Simulation summary

compound	symmetry	case	theory	remark	result	experimental value
tetragonal C1 Hf2 N2 Ta1	I4/mmm, #139	-	r²SCAN	-	volume 11.5 Å³/atom	-
orthorhombic Al2 Cu1 Mg1 Pt2 Zr3	Amm2, #38	-	r²SCAN	-	theoretical band gap 0.00 eV	-
tetragonal Au2 Pd1 Zn1	P4/mmm, #123	-	SOGGA	-	density of states within about 0.2 eV of the Fermi level 0.314 states/eV per atom; shear modulus (Hill average) 37.97 GPa; Young's modulus (Hill average) 106.3 GPa; elastic constant C11 207.6 GPa; elastic constant C12 152.0 GPa; elastic constant C13 172.0 GPa	-
rhombohedral Cl2 Hf1 Te1	R3m, #160	-	HSE06	-	lowest optical phonon at the zone centre (negative if imaginary) 90.78 cm⁻¹	-
hexagonal vanadium disilicide	-	+2% equibiaxial strain in (11-20)	HISS	-	theoretical band gap 0.00 eV	unstrained VSi2 (P6222): band gap = 0 eV (a metal, no gap)
monoclinic Ba1 Sn2 Sr3 Te6	Cm, #8	-	HISS	doubtful: it includes the strain energy of another functional's geometry	energy of mixing from Ba2SnTe3 and Sr2SnTe3 in the P-3m1 structure 2.645 meV/atom	-
tetragonal Ga2 In1 N3	I-4m2, #119	+3% axial strain in the [001] direction	LDA	-	theoretical band gap 0.62 eV	-
tetragonal Ge1 Si2 Zr1	I4/mmm, #139	-	HSE06	-	density of states within about 0.2 eV of the Fermi level 0.455 states/eV per atom; mean Fermi velocity 6.045 10⁵ m/s	-
tetragonal Cu4 Pt1 Zn2	I4/mmm, #139	-	HSE06	-	volume 14.4 Å³/atom	-
HfZrTi2N4	I4/mmm	-	PET-OMAD-S (machine-learned potential)	-	volume 10.5 Å³/atom	-
tetragonal Co1 Nb4 Pd1 Ti6	I4/mmm, #139	+0.5% equibiaxial strain in (110)	HSE06	-	volume 16.3 Å³/atom	-
trigonal Ga2 In2 P1 Sb3	P3m1, #156	-0.8% axial strain in the [0001] direction	PBEsol	-	volume 29.2 Å³/atom	-
Hf2SiGeO8	I-4m2	-	SevenNet-l3i5 (machine-learned potential)	-	volume 11.4 Å³/atom	-
Ba2Sr2As2O	I4/mmm	-	SevenNet-0 (machine-learned potential)	without LO-TO splitting	top optical phonon 293 cm-1	-
LuSc3S4F4	I4mm	-	HISS+SOC	-	theoretical band gap 2.16 eV	-
MgZrZn6	P4/mmm	-	r²SCAN	-	density of states within about 0.2 eV of the Fermi level 0.516 states/eV per atom	-
tetragonal As5 Ti4	I4/m, #87	-	PET-OMat-S (machine-learned potential)	-	volume 18.5 Å³/atom	-
monoclinic Al1 As1 B1 Ga2 Sb3	Pm, #6	-	HSE06	-	mean electron mass 0.19 m_e	-
CdTiSeO6	P312	-	PET-OMAD-S+D3(BJ) (machine-learned potential)	-	lowest optical phonon at the zone centre (negative if imaginary) 86.59 cm⁻¹	-
cubic Ca6 Se8 Zr1	Fm-3m, #225	-	LDA	doubtful: it includes the strain energy of another functional's geometry	energy of formation -1.93 eV/atom	-
rhombohedral B1 In3 N7 Sc3	R3m, #160	-	LDA	-	theoretical band gap 0.35 eV	-
orthorhombic ordered Sn0.5Si0.5O2	Pmmm, #47	-	r²SCAN	without LO-TO splitting	top optical phonon 933 cm-1	-
Hg2SnGeAs3P	P1	-	vdW-DF-cx	doubtful: it includes the strain energy of another functional's geometry	energy of formation 0.07 eV/atom	-
tetragonal Ga1 La3 Zn2	P4/mmm, #123	-	HSE06	-	lowest optical phonon at the zone centre (negative if imaginary) 55.64 cm⁻¹	-
hexagonal In3 Mg3 Pt1 Rh2	P-62m, #189	-	HSE06	-	density of states within about 0.2 eV of the Fermi level 0.344 states/eV per atom	-
CdHg5Se3Te3	P3m1	-	Stillinger-Weber (force field)	-	shear modulus (Hill average) 17.09 GPa; Young's modulus (Hill average) 45.67 GPa; elastic constant C11 70.65 GPa; elastic constant C12 36.31 GPa; elastic constant C13 32.58 GPa; elastic constant C33 73.68 GPa	-
monoclinic Hf1 Pd1 Si2 Ta1	Cm, #8	-	optB88-vdW	doubtful: it includes the strain energy of another functional's geometry	energy of mixing from Hf2PdSi2 and Ta2PdSi2 in the Immm structure -16.78 meV/atom	-
rhombohedral Ga1 Ge1 Sb1	R-3m, #166	-	r2SCAN+SOC	-	energy of formation -0.06 eV/atom	-
orthorhombic Ag1 Ba2 Cu1 Mg2	Imma, #74	-	PET-MAD-S 1.6 (machine-learned potential)	-	bulk modulus 22 GPa	-
rhombohedral ordered HfGa0.5Al1.5	R-3m, #166	-	WC	-	volume 16.9 Å³/atom	-
monoclinic tungsten(VI) oxide	P2_1/c, #14	uniaxial ε_[010] = +3%, ε_⊥ = 0	PBEsol	-	lowest optical phonon at the zone centre (negative if imaginary) 48.67 cm⁻¹	-
K2CdCl4	C2/m	-	LAK	doubtful: it includes the strain energy of another functional's geometry	energy of formation -1.98 eV/atom	-